Simulation summary

the dissociation step *Al(C2H5)Cl → *AlCl + *C2H5 on the (110) facet of NiAl terminated by both Al and Ni was studied in rev-vdW-DF2, where its Al-C distance in the transition state (breaking bond) equals 3.05 Å, its magnitude of the transition state's imaginary frequency (rigid slab) equals 40 cm-1, its net Bader charge on the adsorbate in the transition state equals 0.04 e and its zero-point correction to the forward barrier equals -0.03 eV.
the reaction Al(N(CH3)2)2(Cp)* → Al(N(CH3)2)2* + (Cp)* on Al/Co-terminated CoAl(110) was studied in rev-vdW-DF2, where its Al-C distance in the transition state (breaking bond) equals 3.06 Å, its magnitude of the transition state's imaginary frequency (rigid slab) equals 70 cm-1, its net Bader charge on the adsorbate in the transition state equals -0.37 e and its zero-point correction to the forward barrier equals -0.02 eV.
decomposition of adsorbed Al(CH3)ClI to adsorbed AlClI and adsorbed CH3 on Al-terminated θ-CuAl2(001) was studied in rev-vdW-DF2, where its Al-C distance in the transition state (breaking bond) equals 2.66 Å, its magnitude of the transition state's imaginary frequency (rigid slab) equals 111 cm-1, its net Bader charge on the adsorbate in the transition state equals -0.75 e and its zero-point correction to the forward barrier equals -0.01 eV.
Within rev-vdW-DF2, the surface reaction Al(CH3)F2_ads → AlF2_ads + CH3_ads on Al3Ti(110), Al termination is found to have a Al-C distance in the transition state (breaking bond) of 2.62 Å, a magnitude of the transition state's imaginary frequency (rigid slab) of 37 cm-1, a net Bader charge on the adsorbate in the transition state of -1.30 e and a zero-point correction to the forward barrier of -0.01 eV.